crystal	space group	theory	result
monoclinic BaRh2Bi2	P21/m, monoclinic	r2SCAN+rVV10	states at the Fermi level per eV per atom of its element (Ba 5d) 0.36; states at the Fermi level per eV per atom of its element (Rh 4d) 0.64; states at the Fermi level per eV per atom of its element (Bi 6s) 0.042; states at the Fermi level per eV per atom of its element (Bi 6p) 0.42
orthorhombic LiSrBS3	Pnma, orthorhombic	r²SCAN	hole mass (along b) 0.68 m_e; hole mass (along a) 5.0 m_e; hole mass (along c) 6.6 m_e